Simulation summary

| compound | symmetry | system | theory | remark | result |
|---|---|---|---|---|---|
| NbNi$_3$ | I4/mmm | external pressure of 6 GPa | revPBE | - | calculated band gap 0.00 eV |
| SiC$_3$ | P$\bar{4}$m2 | biaxial ε$_∥$ = +1.5%, (001) plane | PET-MAD-S 1.6+D3(BJ) (machine-learned potential) | - | E$_{strain}$ 6.608 meV per atom; mean in-plane stress (negative in compression) 8.783 GPa |
| Ti$_3$Nb$_3$C$_4$Si$_2$ | P3m1 | - | SevenNet-l3i5 (machine-learned potential) | - | E$_f$ -0.74 eV per atom |
| Re2 S1 Se1 Te2 | P3m1, no. 156 | - | rev-vdW-DF2 | - | theoretical density 9.377 g/cm³; average nearest-neighbor distance 2.581 angstrom; length of lattice vector a 3.392 angstrom; c 13.13 angstrom; mean bond length between the Re site and its 6 nearest neighbours 2.595 angstrom |
| TiMoN$_2$ | P$\bar{3}$m1 | biaxial ε$_∥$ = +0.5%, (0001) plane | AM05 | doubtful | DOS near E$_F$ (about ±0.2 eV) 0.295 states/eV per atom |
| ZnNi$_2$O$_4$ spinel | - | alternating spin-up and spin-down (001) planes | PBEsol | - | V/N 9.7 Å³/atom |
| Y2Bi2PCl | P3m1 | - | LDA | doubtful: it includes the strain energy of another functional's geometry | E$_f$ -0.79 eV per atom |
| Ti$_4$Co$_7$Ge$_3$Si$_3$ | R3m | -3% (0001) biaxial strain, out-of-plane dimension fixed | PET-OMat-S (machine-learned potential) | - | E$_{strain}$ 34.11 meV per atom; mean in-plane stress (negative in compression) -15.42 GPa |